Simulation summary

A (110) film of CsH2N (about 10 Å thick (on the ordered crystal's own axes)) was studied in optB88-vdW, where its electron affinity equals 0.61 eV.

Li_Mg in ordered Mg0.5Zn0.5Ag [#225] (site fraction 1/8) was studied in DFT-r2SCAN, where its density of states within about 0.4 eV of the Fermi energy equals 0.267 states/eV per atom.

Within DFT-HSE06, V_S⁰ (next to 3 Cr and 1 Zn) in Cr4ZnMnS8 [#216] (28-atom supercell, elemental reference states) (remark: doubtful: it includes the strain energy of another functional's geometry) is found to have a formation enthalpy of 3.75 eV.

an Al5Rh4Ru(110) slab [#123] (8.4 Å slab) was studied in PET-MAD-S 1.6 (machine-learned potential), where its surface energy γ equals 2.22 J m-2.

Within DFT-HSE06, the (001) surface of Au4Cu [I4/mmm] (9.7 Å film) is found to have a density of states within about 0.2 eV of the Fermi energy of 0.232 states/eV per atom.

Within DFT-PBEsol, Ni_Ga⁰ in GaCu2NiSc4 [#166] (32 atoms/cell) is found to have a density of states within about 0.4 eV of the Fermi energy of 0.720 states/eV per atom.

RhLaSiN [#129] was studied in DFT-HSE06, where its density of states within about 0.2 eV of the Fermi energy equals 0.257 states/eV per atom.

Within PET-OMat-S (machine-learned potential), Ga4Ru5Mn [#123] is found to have an average volume per atom of 13.8 A^3/atom.